Compound & Space group & System & Functional & Remark & Surface energy γ [J/m^2] & expt. \\
\hline
Ru2CoNi2Al5 & P4mm & (110)-oriented surface, t_film = 8.3 Å & DFT-PBEsol & - & 2.20 & - \\
Ba2Pt & R-3m & (11-20) surface, 9.0 Å film & SevenNet-l3i5 (machine-learned potential) & - & 0.30 & - \\
Al2SiS & I-42d & (110)-oriented surface, t_film = 15.7 Å & DFT-HSE06 & - & 0.79 & - \\
WMo & Amm2 & (010)-oriented surface, t_film = 6.7 Å & DFT-HSE06 & doubtful: it includes the strain energy of another functional's geometry & 3.63 & - \\
Ag2Cu3 & P4/mmm & (110)-oriented surface, t_film = 7.9 Å & DFT-HSE06 & doubtful: it includes the strain energy of another functional's geometry & 1.08 & - \\
Ir2Co5 & C2/m & (001) surface, 11.2 Å film & DFT-PBEsol & - & 3.10 & - \\
HgZnS2 & Pna21 & (010)-oriented surface, t_film = 11.9 Å & DFT-PBEsol & - & 0.33 & - \\
LaNi2Zn5 & Immm & (010)-oriented surface, t_film = 7.2 Å & BLYP & doubtful: it includes the strain energy of another functional's geometry & 1.16 & - \\
NbAuAl & P-6m2 & (11-20)-oriented surface, t_film = 6.6 Å & MS-B86bl & doubtful: it includes the strain energy of another functional's geometry & 1.80 & - \\
Pt & I4/mmm & (110)-oriented surface, t_film = 11.9 Å & SevenNet-l3i5 (machine-learned potential) & - & 1.34 & Pt (Fm-3m): mean surface energy = 2.28 J/m² (solid at melting point) \\
Fe2Zr2CSi2 & C2/m & (100) surface, 7.9 Å film & PET-OMat-S (machine-learned potential) & - & 2.69 & - \\
Ti4MoNi & P4/mmm & (110)-oriented surface, t_film = 4.4 Å & WC & doubtful: it includes the strain energy of another functional's geometry & 2.17 & - \\